Simulation summary

monoclinic Ag3Sb11 in Cm, monoclinic / TM (remark: doubtful) / harmonic average of the effective mass of holes over crystal directions 0.285 m_0
orthorhombic AsIn2O8W in Cmmm, orthorhombic, at the lattice parameters of WIn2SbO8 / LDA / density of states within about 0.4 eV of the Fermi energy 0.107 states/eV per atom
trigonal F2GeN2Sr2 in P-3m1, trigonal / PET-MAD-S 1.6 (machine-learned potential) / bulk modulus 63 GPa
tetragonal Al2NiSrZn in I4mm, tetragonal / HSEsol / density of states within about 0.2 eV of the Fermi energy 0.469 states/eV per atom / GH 31.67 GPa / Hill-averaged Young's modulus 82.35 GPa / elastic modulus C11 107.1 GPa / elastic modulus C12 34.61 GPa / elastic modulus C13 59.48 GPa
tetragonal AsCuPd in P4/nmm, tetragonal, at the lattice parameters of RhPdAs / r2SCAN / product of resistivity and electron mean free path along the c direction 11.23 10⁻¹⁶ Ω m²
monoclinic BiSc3Se6 in Pm, monoclinic / r²SCAN+D3(BJ) / harmonic average of the effective mass of holes over crystal directions 0.974 m_0
Sb2CrO2S3 in I4/mmm / PBEsol / polycrystalline shear wave velocity 2.867 km s⁻¹ / ΘD (elastic) 381.6 K
triclinic Au4BrCl3Se4 in P1, triclinic / PET-OMAD-S+D3(BJ) (machine-learned potential) / ΔHf -0.13 eV/atom
orthorhombic AlNi4Y in Cmmm, orthorhombic / MACE-MPA-0 (machine-learned potential) / GH 64.65 GPa / Hill-averaged Young's modulus 167.4 GPa / Hill-averaged Poisson ratio 0.294 / polycrystalline longitudinal elastic wave velocity vl 5.687 km s⁻¹ / polycrystalline shear wave velocity 3.070 km s⁻¹ / ΘD (elastic) 421.8 K; vs measured: AlNi4Y (Haucke compound, P6/mmm): Debye temperature 449.4 K (polycrystal, calorimetric, low-temperature calorimetry)
Heusler Co2GeTi, ε_biax = +1% in the (110) plane / r2SCAN / density of states within about 0.2 eV of the Fermi energy 0.207 states/eV per atom / mean Fermi velocity ⟨vF⟩ 4.326 10⁵ m/s / spin polarisation near the Fermi level 99.82 % / largest single-site spin moment (m_max) 1.200 Bohr magnetons / strain energy per atom 2.851 meV per atom / half-trace of the in-plane stress tensor (compression negative) 3.662 GPa
rhombohedral Ge3Si in R3m, rhombohedral, ε_biax = -1% in the (0001) plane / evGW0@r²SCAN / calculated direct band gap 1.435 eV
tetragonal Al2HfMg in P4/mmm, tetragonal / PBEsol / ΔHf -0.27 eV/atom
rhombohedral F6IRb in R-3m, rhombohedral / PET-MAD-S 1.6 (machine-learned potential) / volume 17.5 Å³/atom
CdHg4Zn3Te8 in P3m1 / OFR2 / ΔHf -0.30 eV/atom
Bi2O2S in Fmmm / PBEsol (remark: doubtful: it relaxed to a cell whose proportions differ from the given one's by over 8%) / maximum zone-centre vibrational frequency of the computational cell 498.3 cm^-1
orthorhombic SeO2 (selenium dioxide) in P2_12_12_1, orthorhombic / DD-RSH-CAM / calculated band gap 5.75 eV
Ti2Pt2S3Se5 in Pm, +2.25% uniaxial strain along [001] / rVV10 / density of states within about 0.4 eV of the Fermi energy 0.294 states/eV per atom / strain energy per atom 0.837 meV per atom / uniaxial normal stress (compression negative) 0.587 GPa
Na2ZnSnSe4 in I-42m / AM05+U / electron effective mass m* 0.19 m_0
triclinic As6CdGe3MgZn in P1, triclinic / PET-OMat-S (machine-learned potential) / polycrystalline shear wave velocity 2.344 km s⁻¹ / ΘD (elastic) 265.2 K
hexagonal AlB8Cd2Ta in P6/mmm, hexagonal / PBEsol / volume 10.0 Å³/atom
NiAs-type niobium monosulfide, starting prototype: NiAs / PBEsol / ab-plane ρ × λ 7.740 10⁻¹⁶ Ω m² / product of resistivity and electron mean free path along the c direction 7.660 10⁻¹⁶ Ω m²
Cu2ZnIn2Se5 in Cm / MACE-MPA-0+D3(BJ) (machine-learned potential) / bulk modulus 61 GPa
trigonal AlGa2PSb2 in P3m1, trigonal / PET-OMat-S (machine-learned potential) (remark: without LO-TO splitting) / ω_max(Γ) 332 cm^-1
Cs2SCl4IBr in I4mm / PET-MAD-S 1.6 (machine-learned potential) / GH 6.46 GPa / Hill-averaged Young's modulus 16.19 GPa / Hill-averaged Poisson ratio 0.254 / polycrystalline longitudinal elastic wave velocity vl 2.325 km s⁻¹ / polycrystalline shear wave velocity 1.336 km s⁻¹ / ΘD (elastic) 137.8 K